First-principles data

Calculations on Co3FeNi4 (Immm) with PBEsol+DMFT yield a largest local d moment surviving at long times in the paramagnet of 2.237 μB and a maximum instantaneous local moment of a d shell of 2.597 μB. Calculations on La2RhGa4Ge2 (I4/mmm) with PBEsol+DMFT yield a largest local d moment surviving at long times in the paramagnet of 0.053 μB, a maximum instantaneous local moment of a d shell of 1.161 μB and a ratio of the quasiparticle effective mass to the band mass of 1.008. Calculations on Au2CoSn2 (P3m1) with PBEsol+DMFT yield a largest local d moment surviving at long times in the paramagnet of 0.276 μB, a maximum instantaneous local moment of a d shell of 1.414 μB and a ratio of the quasiparticle effective mass to the band mass of 1.414. With PBEsol+DMFT, we obtain for Mo3Ni2O8 (P63mc) (under biaxial strain of -2% in the (0001) plane) (remark: doubtful: a label or description may not fit the structure that was computed) a largest local d moment surviving at long times in the paramagnet of 1.863 μB and a maximum instantaneous local moment of a d shell of 1.917 μB. With PBEsol+DMFT, we obtain for BFe3 (Pnma) a largest local d moment surviving at long times in the paramagnet of 1.229 μB, a maximum instantaneous local moment of a d shell of 2.095 μB and a ratio of the quasiparticle effective mass to the band mass of 2.315. Calculations on Cu6MnNi5 (Immm) (under an applied pressure of 9 GPa) with PBEsol+DMFT yield a largest local d moment surviving at long times in the paramagnet of 3.511 μB and a maximum instantaneous local moment of a d shell of 3.661 μB. With PBEsol+DMFT, we obtain for Ru3Te2 (R32) a largest local d moment surviving at long times in the paramagnet of 0.288 μB, a maximum instantaneous local moment of a d shell of 1.538 μB and a ratio of the quasiparticle effective mass to the band mass of 1.339. With PBEsol+DMFT, we obtain for AgCu2GaSe4 (I-42m) a largest local d moment surviving at long times in the paramagnet of 0.006 μB, a maximum instantaneous local moment of a d shell of 0.268 μB and a ratio of the quasiparticle effective mass to the band mass of 1.000. With PBEsol+DMFT, we obtain for Mo3S4Se2 (Cm) (under biaxial strain of +1.5% in the (001) plane) a largest local d moment surviving at long times in the paramagnet of 0.014 μB and a maximum instantaneous local moment of a d shell of 1.735 μB. Calculations on FeInIr2 (Fm-3m) (fixed MgFeIr2 cell) with PBEsol+DMFT yield a largest local d moment surviving at long times in the paramagnet of 2.869 μB and a maximum instantaneous local moment of a d shell of 3.011 μB. With PBEsol+DMFT, we obtain for L12 GeMn3 ((111) in-plane biaxial strain of +1.6%, no out-of-plane cell relaxation) a largest local d moment surviving at long times in the paramagnet of 3.024 μB and a maximum instantaneous local moment of a d shell of 3.327 μB. With PBEsol+DMFT, we obtain for Al5Cu3Ru (I-4m2) a largest local d moment surviving at long times in the paramagnet of 0.260 μB, a maximum instantaneous local moment of a d shell of 1.525 μB and a ratio of the quasiparticle effective mass to the band mass of 1.147.